r²SCAN gives L12 Cu3Al [Pm-3m] a density of states within about 0.4 eV of the Fermi level of 0.291 states/eV per atom.
HISS gives MgZrIrIn [F-43m] (+3% uniaxial strain along [110]) a computed smallest direct gap of 1.922 eV.
EAM (force field) gives Ti8Mo2NiPd [I4/mmm] a volume of 17 Å³/atom.
HSE predicts that intermetallic NiPd3In4 [Im-3m] has a density of states within about 0.4 eV of the Fermi level of 0.325 states/eV per atom.
DD-r2SCANH gives Li2ThGeSeS3 [Pm] a computed band gap of 2.2 eV.
revTPSS predicts that zirconium(IV) carbide [P6/mmm] (remark: doubtful: it includes the strain energy of another functional's geometry) has an energy of formation of -0.3 eV/atom. Experiment gives ZrC (fcc metal sublattice, Fm-3m) a formation enthalpy of -197 kJ/mol (298 K).
AM05 gives intermetallic Ti2Pt2InBi [I-42d] a computed band gap of 0.7 eV.
DFT-LDA predicts that intermetallic TaPd6Al [P4/mmm] has a volume of 14 Å³/atom.
MACE-MPA-0+D3(BJ) (machine-learned potential) predicts that the cesium strontium magnesium sulfide Cs2SrMg2S4 [C2/m] ((001)-plane biaxial strain: +1.6%) has an energy relative to the unstrained cell of 2.758 meV/atom and a mean in-plane stress, positive in tension of 0.925 GPa.
r2SCAN+SOC gives the calcium zirconium titanium nitride Ca2ZrTiN4 [P4mm] (remark: doubtful) a mean electron mass of 0.37 m_e.
PET-MAD-S 1.6+D3(BJ) (machine-learned potential) gives In4SbPBi2 [I-4] a volume of 33 Å³/atom.
GGA-PBEsol gives the vanadium tin telluride V4SnTe8 [F-43m] a density of states within about 0.4 eV of the Fermi level of 0.556 states/eV per atom, a spin polarisation near the Fermi level of -24.35 %, a shear modulus (Hill average) of 28.24 GPa, a Young's modulus (Hill average) of 72.26 GPa, an elastic constant C11 of 88.36 GPa and an elastic constant C12 of 37.70 GPa.
MS-B86bl gives the barium manganese rhodium phosphide BaMnRhP2 [I-4m2] a volume of 19 Å³/atom.
r2SCAN+SOC gives Zr3TiTa4Si4 [I4mm] a volume of 18 Å³/atom.
r²SCAN predicts that Sr2YScPt4Zn2 [C222] has a lowest optical phonon at the zone centre (negative if imaginary) of 48.43 cm⁻¹.
GGA-PBEsol predicts that CdSnGeZnO4 [Pm] (remark: doubtful) has a static permittivity of 22.